Simulation summary

compound	space group	functional	calculated band gap Eg [eV]
TiLiNaO3	C2/m	HSE06	4.7
AuRbS	P21/m	HSE06	3.0
PtIBr	Pc	r2SCAN+rVV10	0.7
Pd2BaH	Fd-3m	r2SCAN	0.0